Computed values

am-InGaZnO4, H atom (of a hydroxyl; nearest O at 0.992 and 1.58 Å; its O has Zn at 1.93 Å (which has 4 O), Ga at 1.96 Å (6 O)) at interstitial H (charge -1; as a hydroxyl; nearest metals Zn at 2.2 Å, Ga at 2.2 Å, Ga at 2.6 Å, Zn at 2.8 Å and In at 3.1 Å) by LAK on r2SCAN geometries (remark: such values missed their lab check, which had only other elements; a learned potential made the glass; metals trap two of the electrons, and in HSE06 such forms are almost never as stable as charge +1; includes a lasting rearrangement of the glass) -> ²H QCC (C_Q) 0.200 MHz, EFG asymmetry parameter η 0.14